Calculated properties

Formula & Case & Method & Mean Sr charge state from Bader partitioning, positive for electron loss [e] & Mean Hf charge state from Bader partitioning, positive for electron loss [e] & Mean Zr charge state from Bader partitioning, positive for electron loss [e] & Mean O charge state from Bader partitioning, positive for electron loss [e] \\
\hline
Hf$_{0.5}$Zr$_{0.5}$O$_{2}$ (polar orthorhombic Pca2₁) doped with Sr on 3.12% of the cation sublattice and charge-balanced by vacancies on 1.56% of O sites & Zr$_{16}$Hf$_{15}$SrO$_{63}$ SQS supercell, one configuration, matched to the polar phase's (111) plane at -3% biaxial strain, own lowest-energy orientation & r2SCAN+rVV10 & 1.58 & 2.72 & 2.68 & -1.35 \\
Hf$_{0.5}$Zr$_{0.5}$O$_{2}$ (polar orthorhombic Pca2₁) doped with Sr on 6.25% of the cation sublattice and charge-balanced by vacancies on 3.12% of O sites & Hf$_{15}$Zr$_{15}$Sr$_{2}$O$_{62}$ SQS supercell, one configuration, matched to the polar phase's (111) plane at -2% biaxial strain, own lowest-energy orientation & r2SCAN+rVV10 & 1.60 & 2.72 & 2.67 & -1.36 \\